DFT results

| Compound | Symmetry | Theory | Mass density [g cm⁻³] | E_compound − E_competing phases [meV per atom] | Cohesion energy [eV atom⁻¹] |
|---|---|---|---|---|---|
| Ir1 O4 Sr1 | Pbcn, no. 60 | r²SCAN | 6.31 | -11 | 5.03 |